When Li4SmTl4Pb (P4/m) is calculated with r2SCAN meta-GGA (remark: 4f moments left out), the net magnetic moment μ is 0.0 Bohr magnetons per atom.

We ran r2SCAN meta-GGA on AgHgAuS2 (P2_1, No. 4) and found that its net magnetic moment μ is 0.0 Bohr magnetons per atom.